r2SCAN meta-GGA run on GaAlTe₃ [#155] (remark: without LO-TO splitting) finished: highest zone-center phonon frequency = 258 cm-1